1. CaYPd2Ga2 (P-3m1, No. 164): r2SCAN colour CIELAB (L*) 82, colour CIELAB (a*) -2, colour CIELAB (b*) 13, colour CIELAB (C*) 13
2. BaRh2BiSb (P21/m, No. 11): r2SCAN nearest neighbours (Rh–Sb) 2.65 Å, nearest neighbours (Rh–Bi) 2.77 Å, nearest neighbours (Ba–Rh) 3.27 Å
3. LiBaAgGeS4 (I-4): r2SCAN nearest neighbours (Ge–S) 2.22 Å, nearest neighbours (Li–S) 2.50 Å, nearest neighbours (Ag–S) 2.62 Å, nearest neighbours (Ba–S) 3.21 Å
4. LaPt4Sn12 (Im-3, No. 204): r2SCAN calculated band gap 0.00 eV
5. Li2Sn (Cmcm, No. 63): r2SCAN mean interband ε2 from 800 to 2500 nm 19
6. Cs2AgICl4 (Imma, No. 74): r²SCAN+rVV10 electrons per atom (filled shells, Cs 5p) 6.0, band centre from the valence band top (filled shells, Cs 5p) -7.56 eV, electrons per atom (filled shells, Ag 4d) 9.8, band centre from the valence band top (filled shells, Ag 4d) -2.18 eV, electrons per atom (filled shells, I 5p) 4.8, band centre from the valence band top (filled shells, I 5p) -1.47 eV
7. Zr2NiGa8 (P4/mmm, No. 123): r2SCAN nearest neighbours (Ni–Ga) 2.43 Å, nearest neighbours (Ga–Ga) 2.60 Å, nearest neighbours (Zr–Ga) 2.85 Å
8. La3ScMg2 (P4/mmm, No. 123): r2SCAN nearest neighbours (La–Mg) 3.42 Å, nearest neighbours (La–Sc) 3.46 Å
9. Sc3Ni2Si3 (Cmcm, No. 63): r2SCAN formation energy -0.90 eV per atom
10. C15H15CuN2O6P (P-1, No. 2): r²SCAN+rVV10 energy above hull 185 meV/atom, cohesive energy 5.06 eV/atom, density 1.80 g/cm³
11. CaPd6Bi2 (P-3m1, No. 164): r2SCAN permittivity at 633 nm (ε1) -6.6, permittivity at 633 nm (ε2) 16
12. Zr4InGe (P4/mcc, No. 124): r2SCAN field gradient Vzz (Zr) 5.44 ×10²¹ V/m², field gradient's asymmetry (Zr) 0.40, quadrupole coupling size (Zr) 23.2 MHz, highest NQR line (Zr) 6.75 MHz, field gradient Vzz (In) 8.91 ×10²¹ V/m², field gradient's asymmetry (In) 0.00
13. NaGa2Br3 (I4/mmm, No. 139): r²SCAN+rVV10 mean Bader charge (Na) 0.88 e, mean Bader charge (Ga) 0.66 e, mean Bader charge (Br) -0.73 e
14. trigonal silver fulminate (AgCNO): r²SCAN shifted to the HSE06 gap refractive index at long wavelengths 1.95, electronic permittivity 3.80, refractive index at 589 nm 2.02, birefringence at long wavelengths 0.498, birefringence at 589 nm 0.545, Abbe number 19
15. HfTiCSe (R3m, No. 160): r2SCAN mean Bader basin volume (Hf) 12.2 Å³, mean Bader basin volume (Ti) 10.0 Å³, mean Bader basin volume (C) 14.4 Å³, mean Bader basin volume (Se) 22.3 Å³
16. Y4GeSbTe2 (P2/m, No. 10): r²SCAN+rVV10 mean Bader charge (Y) 1.72 e, mean Bader charge (Ge) -2.16 e, mean Bader charge (Sb) -1.83 e, mean Bader charge (Te) -1.44 e
17. Ca2HfZrO6 (P21/c): r²SCAN shifted to the HSE06 gap onset of direct absorption at 1 per μm 5.99 eV, calculated onset above band gap 0.13 eV, onset of direct absorption at 10 per μm 6.23 eV, direct absorption at 589 nm 0.00 per μm, efficiency of an ideal solar cell 0.5 μm thick by direct absorption 0.0 %
18. Heusler NdAu2In: r2SCAN electrons per atom (filled shells, In 5p) 2.3, band centre from the Fermi level (filled shells, In 5p) -2.77 eV
19. Rh5Zn2Sn (I4/mmm): r2SCAN unscreened plasma energy of free electrons 3.69 eV, least unscreened plasma energy over polarisations 3.38 eV, lowest plasmon 19.39 eV, plasmonic quality −ε1/ε2 at 633 nm 0.31, sunlight absorbed by an opaque piece 34 %, daylight through a 10 nm film 16 %
20. Zn2Mn3O8 (P63mc): r²SCAN+U mean electron effective mass 1.20 electron masses
21. Cr2FeIr (Immm): r2SCAN unscreened plasma energy of free electrons 3.89 eV, least unscreened plasma energy over polarisations 2.61 eV, lowest plasmon 12.17 eV, sunlight absorbed by an opaque piece 38 %, daylight through a 10 nm film 13 %, width of hyperbolic range 0.00 eV
22. lead dioxide (Pnma, No. 62): r2SCAN bulk over shear modulus 2.71, longitudinal sound speed 4.09 km/s, transverse sound speed 2.03 km/s, mean sound speed 2.28 km/s, Debye temperature 287 K, minimum lattice thermal conductivity 0.81 W/(m K)
23. CrH16C8O2Br2 (P-1, No. 2): r²SCAN+rVV10 gap slope with pressure -125 meV/GPa, calculated gap slope with log volume 2.04 eV, calculated least direct gap slope with log volume 2.04 eV, log moment slope with log volume 0.08, hydrostatic bulk modulus 16.3 GPa
24. TlY2PuO8 (Cmmm): HSE06 calculated least direct gap 2.87 eV